dissociation step *CCC → *C2 + *C on the (100) facet of CoSi terminated by both Co and Si
functional: harmonic transition-state theory on optB88-vdW//rev-vdW-DF2
remark: the same calculation in rev-vdW-DF2 missed its lab check on barriers; the surface itself rearranges
lg(k_rev/s⁻¹) at 300 °C, site-normalised, unit coverages: 7.5

an isolated pair of neutral Rb and I atoms, lowest electronic state found, relative to the separate atoms
functional: scalar-relativistic PBE0
remark: not checked against measurements
interatomic potential at 0.3 Å: 11396.8 eV
interatomic potential at 0.35 Å: 7805.6 eV
interatomic potential at 0.4 Å: 5384.6 eV
interatomic potential at 0.45 Å: 3828.5 eV
interatomic potential at 0.5 Å: 2823.0 eV
interatomic potential at 0.6 Å: 1645.6 eV

β-ZrF₄(100) slab with one ZrF₄ unit added, reaction ZrCl3* + F* + HCl(g) → ZrCl4* + HF(g) at the added Zr atom (originally bonded to 6 F), 1.54 nm² supercell
functional: HSE06-D3(BJ)//r²SCAN+rVV10
remark: not checked against measurements; a state may be metastable
reaction energy for uptake of the ligand: 0.25 eV

aqueous conversion of [Ni(C6H5O3)(H2O)4]⁺ (octahedral, triplet, ligand bound by 1 carbonyl O and 1 phenolic O) to [Ni(C6H5O3)(H2O)3]⁺ (square pyramidal, triplet, ligand bound by 1 carbonyl O and 1 phenolic O), balanced by liquid water; ligand, in any protonation state: maltolate
functional: ωB97M-V/SMD//B3LYP-D4 with no outer waters
remark: not checked against measurements
Gibbs energy change under standard-state conditions at 25 °C: 20.5 kJ/mol

the gas-phase ligand exchange MoOF4 + SiH2Cl2 → MoOClF3 + SiH2ClF
functional: ωB97X-D3(BJ)
length of the newly formed Mo–Cl bond in the first product: 2.26 angstrom
Mo–Cl Mayer bond order in the first product (new bond): 1.08
Hirshfeld charge of Mo in the first product: 1.05 e
Si-F bond length in the second product (bond formed by the reaction): 1.59 angstrom
Mayer's bond order for the new silicon-fluorine bond in the second-listed product: 1.11
q_Hirshfeld(Si) in product 2: 0.44 e

bixbyite In2O3 [Ia-3], F on O's site next to N on O's site, charge +1, spin 1/2, about C1 symmetry, nucleus: In with 5 O at 2.09 to 2.21 Å and 1 N at 2.54 Å, 2.54 Å from the atom with the most spin
functional: DD-PBE0 on HSE06 geometries
remark: the isotropic part lacks core polarization
isotropic hyperfine coupling constant a_iso for ¹¹⁵In: -191 MHz
b(¹¹⁵In) (A∥ = a + 2b): 12.7 MHz

alpha-quartz O₂Si, pair made of an arsenic-for-silicon substitution and a carbon-for-silicon substitution, 0 charge state, S = 1/2, symmetry close to C1
functional: PBEsol on HSE06 geometries
remark: this charge is never the stable one
spin population summed over all As atoms: 0.35 electrons
spin population summed over all C atoms: 0.00 electrons
spin population summed over all O atoms: 0.64 electrons
spin population summed over all Si atoms: 0.01 electrons

PdF2 [Pbca]
functional: rev-vdW-DF2
remark: open d shells are described poorly without a U; on a k-mesh that can miss the band edges
calculated bandgap: 0.09 eV

the aqueous conversion of [Au(C2H3N3)(H2O)3]³⁺ (square planar, singlet, ligand bound by 1 ring N, protonated at ring N) to [Au(C2H4N3)(OH)(H2O)2]³⁺ (square planar, singlet, ligand bound by 1 ring N, protonated at ring N ×2), balanced by liquid water; ligand, in any protonation state: 1,2,4-triazole
functional: ωB97M-V/SMD//B3LYP-D4 with no outer waters
remark: not checked against measurements
Gibbs energy change under standard-state conditions at 25 °C: -6.8 kJ/mol

NZr [#225], random substitution of nitrogen by chlorine, defect-to-lattice-site ratio 2.9:100, corresponding to 6% of the nitrogen positions
functional: r²SCAN on PBEsol geometries
approximate Zr share of the projected DOS at the Fermi level: 83 %
approximate N share of the projected DOS at the Fermi level: 16 %
approximate Cl share of the projected DOS at the Fermi level: 1 %

amorphous 2:1:1 indium-gallium-zinc oxide, O atom (bonded to 2 In and 1 Ga; 2.94 Å from the defect) at interstitial H (charge -1; as a hydroxyl; nearest metals Ga at 2.4 Å, In at 2.5 Å, In at 2.6 Å, Zn at 2.7 Å and In at 3.0 Å)
functional: r²SCAN
remark: such values missed their lab check; a learned potential made the glass; it may ionize in a larger cell; metals trap two of the electrons, and in HSE06 such forms are almost never as stable as charge +1
C_Q(¹⁷O): 4.81 MHz
asymmetry ηQ of the quadrupole coupling tensor: 0.11

polar orthorhombic (space group No. 29) ZrO₂ co-substituted with Gd (6.25% of cation sites) and Sc (6.25% of cation sites) plus compensating O-site vacancies (3.12% of O sites), 0 GPa, Zr₂₈Gd₂Sc₂O₆₂ quasirandom supercell, single configuration
functional: r²SCAN+rVV10
remark: a more distorted form of the stress-free polar phase is lower
Z*(Gd), mean: 4.01 e
Z*(Zr), mean: 5.31 e
Z*(Sc), mean: 4.01 e
Z*(O), mean: -2.66 e

pseudomorphic Al0.25Ga0.75N on GaN(0001), Ga atom (bonded to 4 N at 1.95 to 1.96 Å; 1.0 Å into the GaN from the interface at the Ga face (0001) of GaN) in a stack
functional: PBEsol ΔSCF on HSE06 geometries
remark: atoms' shifts narrowly missed their lab check; one small model of the interface; the alloy is an ordered stand-in
Ga 2p chemical shift from the average binding energy in the bulk-like region of the GaN: 0.06 eV
initial-state Ga 2p CLS (vs. GaN interior average): 0.05 eV
total minus initial-state Ga 2p core-level shift (both relative to the mean line inside the GaN): 0.01 eV

SiF4 adsorbed on a free monolayer of MoS2, coverage 0.72 per nm², intact
functional: HSE06-D3//r²SCAN+rVV10
remark: not checked against measurements
adsorption energy, defined as E(adsorbate/surface) − E(surface) − E(free adsorbate): -0.32 eV

otherwise H-passivated 4H-SiC(11-20), reaction SiHCl3(g) → SiHCl2* + Cl* (dissociative adsorption; SiHCl2 goes to the C atom and Cl to the Si atom) at two bonded surface atoms (bare Si and bare C), 1.07 nm² supercell
functional: transition-state theory on rev-vdW-DF2//r²SCAN+rVV10
remark: r2SCAN+rVV10 missed its lab check on barriers
log10 of the reaction rate per free site in s⁻¹ from the gas at 1 Torr and 1100 °C: 2.2
log10 of the reaction rate per free site in s⁻¹ from the gas at 1 Torr and 1350 °C: 2.1
log10 of the reaction rate per free site in s⁻¹ from the gas at 1 Torr and 1600 °C: 2.0
log10 of the rate coefficient in s⁻¹ for crossing the barrier out of the adsorbed state at 1100 °C: 11.4
log10 of the rate coefficient in s⁻¹ for crossing the barrier out of the adsorbed state at 1350 °C: 11.5

SiMe3(OMe) adsorbed on β-Si3N4(0001) with 6.0 F and 6.0 NH per nm², molecular adsorption, coverage 0.67 nm⁻²
functional: CCSD(T)-corrected RPA+rSE//r²SCAN+rVV10
remark: not checked against measurements
adsorption energy, defined as E(adsorbate/surface) − E(surface) − E(free adsorbate): -0.42 eV